First-principles data

(2×1)-reconstructed Si(100) surface with one Si–NH$_{2}$ and one Si–H per dimer, all Si–NH$_{2}$ on the same side of the row, Xe atom (no bond to the surface) of reacted XeF2 (split into Xe (with no bond to the surface) and 2 × F (on Si)), coverage 0.85 per nm²
functional: r²SCAN ΔSCF on r²SCAN+rVV10 geometries
remark: its lab check passed, but had no case like this; other products may be lower
Xe 3d5/2 core ionization energy (relative to the vacuum level of the surface with no adsorbate, calibrated using one experimental peak): 675.13 eV